* intermediate in the aqueous cleavage of the Si-O bond of Si(NH2)2(OH)-OSiH3 (a cluster model of silicon oxynitride) by H2PO4⁻, 3 further explicit waters, etchant at 1 mol/L, associative path; at this point: adduct: B3LYP-D4/C-PCM distance between the central Si and the leaving O 1.668 Å
* second transition state (TS2) on the pathway in which OH⁻ attacks Si(OH)3-OSi(OSiH3)3 (a cluster representing SiO2) in water and breaks its Si–O bond, 3 further explicit waters, etchant at 1 mol/L, associative path; at this point: Si-O breaks: B3LYP-D4/C-PCM distance between the central Si and the leaving O 2.254 Å, imaginary frequency (absolute value) 167 cm^-1
* SiF3-OSiH3 cluster (model for SiO2) at the second transition state of aqueous Si-O bond cleavage by acid hydrolysis with H3O⁺, 1 further explicit water, etchant at 1 mol/L, associative path; at this point: 2 H transfers: B3LYP-D4/C-PCM distance between the central Si and the leaving O 1.781 Å, imaginary frequency (absolute value) 62 cm^-1
* the first transition state in the aqueous cleavage of the Si-O bond of Si(OSiH3)3-OSiH3 (a cluster model of SiO2) by two HF, 3 further explicit waters, etchant at 1 mol/L, its parts already together, associative path; at this point: Si-F forms and H transfer: B3LYP-D4/C-PCM distance between the central Si and the leaving O 1.705 Å, imaginary frequency (absolute value) 164 cm^-1, Si-F distance (forming bond) 2.119 Å, forming bond–leaving group bond angle 180 deg
* first transition state in the aqueous cleavage of the Si-O bond of Si(CH3)2(OH)-OSi(OH)3 (a cluster model of a low-k organosilicate) by H3PO4 with H3O⁺, 3 further explicit waters, etchant at 1 mol/L, its parts already together, associative path; at this point: Si-O forms: B3LYP-D4/C-PCM distance between the central Si and the leaving O 1.648 Å, imaginary frequency (absolute value) 104 cm^-1, Si-O distance (forming bond) 2.320 Å, forming bond–leaving group bond angle 83 deg
* first intermediate in the aqueous cleavage of the Si-O bond of SiF3-OSi(OH)3 (a cluster model of SiO2) by water (helped by F⁻), 3 further explicit waters, etchant at 1 mol/L, associative path; at this point: adduct: B3LYP-D4/C-PCM distance between the central Si and the leaving O 1.658 Å
* fourth transition state in the aqueous cleavage of the Si-O bond of Si(NH2)2(OH)-OSiH3 (a cluster model of silicon oxynitride) by F⁻ with NH4⁺, 3 further explicit waters, etchant at 1 mol/L, its parts already together, associative path; at this point: Si-O breaks: B3LYP-D4/C-PCM distance between the central Si and the leaving O 2.627 Å, imaginary frequency (absolute value) 150 cm^-1
* fifth transition state in the aqueous cleavage of the Si-O bond of SiF3-OAl(OH)2(H2O) (a cluster model of a silicate of Al) by HF with H3O⁺, 3 further explicit waters, etchant at 1 mol/L, its parts already together, associative path; at this point: Si-O breaks: B3LYP-D4/C-PCM distance between the central Si and the leaving O 2.955 Å, imaginary frequency (absolute value) 58 cm^-1
* second transition state in the aqueous cleavage of the Si-O bond of Si(CH=CH2)(CH3)2-OSiH3 (a cluster model of a silylated oxide or low-k film) by water (helped by H3PO4), 3 further explicit waters, etchant at 1 mol/L, associative path; at this point: Si-O breaks and 2 H transfers: B3LYP-D4/C-PCM distance between the central Si and the leaving O 2.262 Å, imaginary frequency (absolute value) 80 cm^-1
* TS1 (aqueous Si–O cleavage by HF2⁻, Si(OSiH3)(OH)2-OSiH3 cluster model of SiO2), no further explicit waters, etchant at 1 mol/L, associative path; at this point: Si-F forms: B3LYP-D4/C-PCM distance between the central Si and the leaving O 1.675 Å, imaginary frequency (absolute value) 147 cm^-1, Si-F distance (forming bond) 2.165 Å, forming bond–leaving group bond angle 177 deg
* the transition state in the aqueous cleavage of the Si-O bond of Si(C2H5)(CH3)2-OSiH3 (a cluster model of a silylated oxide or low-k film) by water (helped by H3PO4), 3 further explicit waters, etchant at 1 mol/L, direct path with no adduct; at this point: Si-O forms, Si-O breaks and 2 H transfers: B3LYP-D4/C-PCM distance between the central Si and the leaving O 2.292 Å, imaginary frequency (absolute value) 73 cm^-1, Si-O distance (forming bond) 1.906 Å, forming bond–leaving group bond angle 177 deg
* third transition state for Si–O bond cleavage in Si(OSiH3)F2-OSiH3 (SiO2 cluster model) by H3PO4 in water, 4 further explicit waters, etchant at 1 mol/L, associative path; at this point: Si-O breaks: B3LYP-D4/C-PCM distance between the central Si and the leaving O 2.311 Å, imaginary frequency (absolute value) 153 cm^-1
* transition state 1 in the aqueous-phase Si–O scission of the SiO2 model cluster SiF3-OSiH3 by H3PO4, 1 further explicit water, etchant at 1 mol/L, associative path; at this point: Si-O forms: B3LYP-D4/C-PCM distance between the central Si and the leaving O 1.600 Å, imaginary frequency (absolute value) 142 cm^-1, Si-O distance (forming bond) 2.270 Å, forming bond–leaving group bond angle 82 deg
* first TS of HF2⁻ cleaving the Si–O bond of Si(OSiH3)2(OH)–OH, a SiO2 cluster, with NH4⁺ present, in aqueous solution, 3 further explicit waters, etchant at 1 mol/L, its parts already together, associative path; at this point: Si-F forms: B3LYP-D4/C-PCM distance between the central Si and the leaving O 1.665 Å, imaginary frequency (absolute value) 139 cm^-1, Si-F distance (forming bond) 2.137 Å, forming bond–leaving group bond angle 81 deg
* the intermediate in the aqueous cleavage of the Si-O bond of Si(CH=CH2)(CH3)2-OSiH3 (a cluster model of a silylated oxide or low-k film) by F⁻, 3 further explicit waters, etchant at 1 mol/L, associative path; at this point: adduct: B3LYP-D4/C-PCM distance between the central Si and the leaving O 1.834 Å, Si-F bond length (entering group) 1.921 Å, angle between the newly formed bond and the leaving-group bond 175 deg
* transition state of the gas-phase ligand exchange Pt(acac)2 + SiH2I2 → Pt(acac)I + SiH2IOC(CH3)(CHC(CH3)(O)), singlet path; acac: acetylacetonate: ωB97X-D3(BJ) Si-O distance (forming bond) 3.10 Å, MBO(Si···O) for the bond being formed 0.03
* second transition state in the aqueous cleavage of the Si-O bond of SiF3-OH by H2PO4⁻, 3 further explicit waters, etchant at 1 mol/L, associative path; at this point: H transfer: B3LYP-D4/C-PCM distance between the central Si and the leaving O 1.767 Å, imaginary frequency (absolute value) 608 cm^-1
* second transition state in the aqueous cleavage of the Si-O bond of Si(CH3)2(OH)-OSi(OH)3 (a cluster model of a low-k organosilicate) by OH⁻ with N(CH3)4⁺, 3 further explicit waters, etchant at 1 mol/L, its parts already together, associative path; at this point: Si-O breaks: B3LYP-D4/C-PCM distance between the central Si and the leaving O 2.382 Å, imaginary frequency (absolute value) 114 cm^-1
* the second transition state in the aqueous cleavage of the Si-O bond of Si(NH2)2(OH)-OSiH3 (a cluster model of silicon oxynitride) by HF2⁻ with NH4⁺, 3 further explicit waters, etchant at 1 mol/L, its parts already together, associative path; at this point: H transfer: B3LYP-D4/C-PCM distance between the central Si and the leaving O 1.650 Å, imaginary frequency (absolute value) 1011 cm^-1
* first transition state in the aqueous cleavage of the Si-O bond of Si(OH)2-O in the ring Si(OH)2O(SiH2O) (a cluster model of strained SiO2) by OH⁻ with N(CH3)4⁺, 3 further explicit waters, etchant at 1 mol/L, its parts already together, associative path; at this point: Si-O forms and 2 H transfers: B3LYP-D4/C-PCM distance between the central Si and the leaving O 1.827 Å, imaginary frequency (absolute value) 904 cm^-1, Si-O distance (forming bond) 1.918 Å, forming bond–leaving group bond angle 169 deg
* intermediate 2 of the H3O⁺-assisted Si-O bond cleavage of Si(OH)3-OSi(OSiH3)3, a cluster model of SiO2, by HF in water, 3 further explicit waters, etchant at 1 mol/L, its parts already together, associative path; at this point: adduct: B3LYP-D4/C-PCM distance between the central Si and the leaving O 1.885 Å, Si-F bond length (entering group) 1.692 Å, angle between the newly formed bond and the leaving-group bond 179 deg
* the second transition state in the aqueous cleavage of the Si-O bond of Si(OH)3-OSiH3 (a cluster model of SiO2) by acid hydrolysis with H3O⁺, 6 further explicit waters, etchant at 1 mol/L, associative path; at this point: Si-O breaks and 2 H transfers: B3LYP-D4/C-PCM distance between the central Si and the leaving O 1.959 Å, imaginary frequency (absolute value) 621 cm^-1
* the second intermediate in the aqueous cleavage of the Si-O bond of Si(OSiH3)3-OH (a cluster model of SiO2) by water (helped by NH3), 3 further explicit waters, etchant at 1 mol/L, associative path; at this point: adduct: B3LYP-D4/C-PCM distance between the central Si and the leaving O 1.693 Å
* the first intermediate in the aqueous cleavage of the Si-O bond of Si(C6H5)(OH)2-OSiH3 (a cluster model of a low-k film or a silane's monolayer) by HF with H3O⁺, 3 further explicit waters, etchant at 1 mol/L, its parts already together, associative path; at this point: adduct: B3LYP-D4/C-PCM distance between the central Si and the leaving O 1.649 Å, Si-F bond length (entering group) 1.706 Å, angle between the newly formed bond and the leaving-group bond 94 deg